Q: What does DFT-r2SCAN give for K2TiCl6 (P21/c)?
A: The mean distance from the Ti site to its 6 nearest neighbours is 2.350 Å.

Task: estimate the PBE+D3(BJ) result for W2Ti2S3Se5 (Pm).
Answer: mean distance from the Ti site to its 6 nearest neighbours 2.510 Å

Q: What does DFT-PBEsol give for TiMnS4 (P21/c)?
A: The mean distance from the Ti site to its 6 nearest neighbours is 2.418 Å.

Task: estimate the DFT-r2SCAN result for monoclinic Hf5TiN6 (C2/m, No. 12).
Answer: mean distance from the Ti site to its 6 nearest neighbours 2.240 Å

Q: What does rev-vdW-DF2 give for Ti4STe7 (Pm)?
A: The mean distance from the Ti site to its 6 nearest neighbours is 2.746 Å.

Q: What does DFT-PBEsol give for monoclinic GeTi3O8 (C2/m, No. 12)?
A: The mean distance from the Ti site to its 6 nearest neighbours is 1.953 Å.

Q: What does DFT-PBEsol give for monoclinic TiNb7N8 (P2/m, No. 10)?
A: The mean distance from the Ti site to its 6 nearest neighbours is 2.120 Å.

Task: estimate the PBE+D3(BJ) result for monoclinic W3TiS2Se6 (Pm, No. 6).
Answer: mean distance from the Ti site to its 6 nearest neighbours 2.487 Å

Q: What does DFT (LDA) give for monoclinic ordered TiTa0.5Nb0.5Se4 (C2/m, No. 12)?
A: The mean distance from the Ti site to its 6 nearest neighbours is 2.504 Å.

Q: What does PBE+D3(BJ) give for monoclinic ordered Ti0.5Zr0.5Ta0.5Nb0.5S4 (P2/m, No. 10)?
A: The mean distance from the Ti site to its 6 nearest neighbours is 2.437 Å.

Task: estimate the DFT-PBE result for monoclinic TiSi3O8 (C2/m, No. 12).
Answer: mean distance from the Ti site to its 6 nearest neighbours 1.942 Å

Task: estimate the PBE+D3(BJ) result for W3TiSe5Te3 (Pm).
Answer: mean distance from the Ti site to its 6 nearest neighbours 2.564 Å

Q: What does PBE+D3(BJ) give for monoclinic TiMoS4 (P2/m, No. 10)?
A: The mean distance from the Ti site to its 6 nearest neighbours is 2.402 Å.

Task: estimate the DFT-PBE result for monoclinic CdTiSi2O7 (C2, No. 5).
Answer: mean distance from the Ti site to its 6 nearest neighbours 1.988 Å

Q: What does PBE+D3(BJ) give for monoclinic TiPtSe2Te2 (Pm, No. 6)?
A: The mean distance from the Ti site to its 6 nearest neighbours is 2.656 Å.

Task: estimate the DFT-PBEsol result for TiSiO4 (P21/c).
Answer: mean distance from the Ti site to its 6 nearest neighbours 1.946 Å